Calculated properties

We ran RPBE//r²SCAN+rVV10 on the ligand transfer F* + NbCl5 → Cl* + NbFCl4, which hands Cl to a top Ga atom (originally bonded to 3 F and 2 O) on fluorinated β-Ga2O3(010), with 11.6 F per nm² (1.37 nm² cell) (remark: not checked against measurements; the surface is metastable, as it has a lower form) and found that its energy of the most strongly bound state found (relative to the separated reactants) is -0.77 eV.
We ran rev-vdW-DF2//r²SCAN+rVV10 on the ligand transfer F* + Sn(acac)2 → acac* + SnF(acac), which hands acac to a top Ga atom (originally bonded to 5 F) on amorphous GaF3 (1.39 nm² cell) (remark: not checked against measurements; one site of one small amorphous model) and found that its energy of the most strongly bound state found (relative to the separated reactants) is -2.77 eV and its reaction energy (from the most strongly bound state found to the separated products) is 1.68 eV.